DFT results

## InGaNSb (Pmn21), (100) surface, 9.6 Å film
r2SCAN+SOC results
surface energy γ: 0.30 J/m^2

## (100) Ga2 Ni2 Sr1 surface (No. 129), 6.3 Å thick
HSE06 results
remark: doubtful: it includes the strain energy of another functional's geometry
surface energy γ: 0.97 J/m^2

## (100) K1 Li1 Te2 Zn1 surface (No. 12), 18.0 Å thick
optB86b-vdW results
remark: doubtful: it includes the strain energy of another functional's geometry
surface energy γ: 0.43 J/m^2

## Sr4BiBr5 (C2/m), (010) surface, 9.2 Å film
PET-OMat-S (machine-learned potential) results
surface energy γ: 0.32 J/m^2

## KAgF3 (Pnma), (100) surface, 12.3 Å film
GGA-PBEsol results
surface energy γ: 0.24 J/m^2

## (001) Cr1 Hf2 N3 surface (No. 71), 4.6 Å thick
r²SCAN results
surface energy γ: 3.10 J/m^2

## (110) Ca3 Y1 surface (No. 129), 8.0 Å thick
WC results
remark: doubtful: it includes the strain energy of another functional's geometry
surface energy γ: 0.77 J/m^2

## TiGa2F8 (C2/m), (010) surface, 10.3 Å film
GGA-PBEsol results
surface energy γ: 0.36 J/m^2

## (100) O2 Ru1 surface (No. 136), 11.2 Å thick
r²SCAN results
surface energy γ: 1.75 J/m^2

## (101) In4 Pd1 surface (No. 125), 4.3 Å thick
rMS-RPBEl results
remark: doubtful: it includes the strain energy of another functional's geometry
surface energy γ: 0.55 J/m^2

## (110) As1 Pt1 Sb1 surface (No. 14), 8.8 Å thick
r²SCAN results
surface energy γ: 1.23 J/m^2

## (100) Ag2 Cu1 In1 Se4 surface (No. 121), 10.7 Å thick
r2SCAN+SOC results
remark: doubtful: it includes the strain energy of another functional's geometry
surface energy γ: 0.30 J/m^2

## CdHgTe2 (P3m1), (11-20) surface, 9.2 Å film
PET-OMat-S (machine-learned potential) results
surface energy γ: 0.11 J/m^2

## (110) Mn1 Mo1 Nb1 Ta1 surface (No. 99), 13.2 Å thick
PET-OMat-S (machine-learned potential) results
surface energy γ: 2.49 J/m^2

## (010) Ag2 Ba3 Sn2 surface (No. 12), 9.9 Å thick
HSE06 results
remark: doubtful: it includes the strain energy of another functional's geometry
surface energy γ: 0.58 J/m^2

## Ti4GaAlN2 (P-6m2), (11-20) surface, 4.5 Å film
HSE06 results
remark: doubtful: it includes the strain energy of another functional's geometry
surface energy γ: 2.29 J/m^2